Simulation summary

At the HSE12 level, Ti<sub>2</sub>AlCu in P4/mmm (remark: doubtful: a missing or small moment may come from starting with too little spin, or none) shows a D(E) averaged from about 0.2 eV below to about 0.2 eV above E<sub>F</sub> of 0.771 states/eV per atom and a mean Fermi velocity ⟨v<sub>F</sub>⟩ of 3.168 10⁵ m/s.
According to DFT-LDA, Si<sub>3</sub>C in P6<sub>3</sub>mc (on the lattice of Ge3C) has a D(E) averaged from about 0.2 eV below to about 0.2 eV above E<sub>F</sub> of 0.155 states/eV per atom.
At the HSE level, La<sub>2</sub>Ni<sub>2</sub>GeP in P-6m2 shows a D(E) averaged from about 0.2 eV below to about 0.2 eV above E<sub>F</sub> of 0.373 states/eV per atom.
According to r2SCAN+rVV10, NiAlGa in Amm2 (on the lattice of NiZnGa) has a D(E) averaged from about 0.2 eV below to about 0.2 eV above E<sub>F</sub> of 0.349 states/eV per atom.
According to LDA+SOC, VPdS<sub>2</sub> in P-6m2 has a D(E) averaged from about 0.2 eV below to about 0.2 eV above E<sub>F</sub> of 0.511 states/eV per atom and a mean Fermi velocity ⟨v<sub>F</sub>⟩ of 3.305 10⁵ m/s.
At the r²SCAN level, ScZn<sub>3</sub> in P6<sub>3</sub>/mmc (on the lattice of TiZn3) shows a D(E) averaged from about 0.2 eV below to about 0.2 eV above E<sub>F</sub> of 0.456 states/eV per atom.
According to r²SCAN, Cu<sub>3</sub>Ag in I4/mmm (on the lattice of Cu3In) has a D(E) averaged from about 0.2 eV below to about 0.2 eV above E<sub>F</sub> of 0.292 states/eV per atom, a mean Fermi velocity ⟨v<sub>F</sub>⟩ of 11.32 10⁵ m/s, a Drude ħω_p (rms average over x, y and z) of 8.831 eV, an ab-plane unscreened plasma frequency of 8.806 eV, a c-axis Drude plasma frequency of 8.882 eV and an orientationally averaged ρλ figure of merit of 7.504 10⁻¹⁶ Ω m².
At the AM05 level, Ru<sub>2</sub>PtNi in Cmmm shows a D(E) averaged from about 0.2 eV below to about 0.2 eV above E<sub>F</sub> of 1.464 states/eV per atom and a mean Fermi velocity ⟨v<sub>F</sub>⟩ of 3.592 10⁵ m/s.
At the r²SCAN level, MnAgZnIn in P4mm (-1.5% uniaxial strain along [110]) shows a D(E) averaged from about 0.2 eV below to about 0.2 eV above E<sub>F</sub> of 0.387 states/eV per atom, a mean Fermi velocity ⟨v<sub>F</sub>⟩ of 5.924 10⁵ m/s, a max. atomic spin moment m<sub>s</sub> of 3.752 μ_B and a uniaxial stress (tension positive) of -1.500 GPa.
According to rSCAN, Ni6GeSi2 in P-6 (on the lattice of Pd6GeSi2) has a D(E) averaged from about 0.2 eV below to about 0.2 eV above E<sub>F</sub> of 0.394 states/eV per atom.
According to DFT-LDA, Hf<sub>2</sub>NbTiN<sub>2</sub> in Amm2 has a D(E) averaged from about 0.2 eV below to about 0.2 eV above E<sub>F</sub> of 0.446 states/eV per atom.
At the GGA-PBEsol level, WTiNb₂C₄ in Pmm2, orthorhombic (on the lattice of WTiMo2C4) shows a D(E) averaged from about 0.2 eV below to about 0.2 eV above E<sub>F</sub> of 0.544 states/eV per atom.
According to GGA-PBEsol, Mo<sub>2</sub>AlRh in Cmmm (remark: doubtful) has a D(E) averaged from about 0.2 eV below to about 0.2 eV above E<sub>F</sub> of 0.678 states/eV per atom and a mean Fermi velocity ⟨v<sub>F</sub>⟩ of 4.513 10⁵ m/s.
According to r²SCAN, Zr2AlN in R-3m (on the lattice of Ti2AlN) has a D(E) averaged from about 0.2 eV below to about 0.2 eV above E<sub>F</sub> of 0.289 states/eV per atom, a mean Fermi velocity ⟨v<sub>F</sub>⟩ of 5.587 10⁵ m/s, a Drude ħω_p (rms average over x, y and z) of 4.596 eV, an ab-plane unscreened plasma frequency of 4.725 eV, a c-axis Drude plasma frequency of 4.327 eV and an orientationally averaged ρλ figure of merit of 14.64 10⁻¹⁶ Ω m².
According to HSE, TaPt in Pmma has a D(E) averaged from about 0.2 eV below to about 0.2 eV above E<sub>F</sub> of 0.620 states/eV per atom, a mean Fermi velocity ⟨v<sub>F</sub>⟩ of 4.496 10⁵ m/s, a Hill-averaged shear modulus G<sub>H</sub> of 90.05 GPa, a Hill-averaged Young's modulus of 242.9 GPa, a ν<sub>VRH</sub> of 0.349 and a longitudinal wave velocity of the polycrystalline aggregate of 4.473 km/s.
According to GGA-PBEsol, ordered Hf<sub>0.25</sub>Zr<sub>0.75</sub>Ga in Cm has a D(E) averaged from about 0.2 eV below to about 0.2 eV above E<sub>F</sub> of 0.581 states/eV per atom, a Hill-averaged shear modulus G<sub>H</sub> of 75.31 GPa, a Hill-averaged Young's modulus of 188.6 GPa, a ν<sub>VRH</sub> of 0.252, a longitudinal wave velocity of the polycrystalline aggregate of 5.276 km/s and a transverse sound velocity v<sub>t</sub> of the polycrystalline aggregate of 3.038 km/s.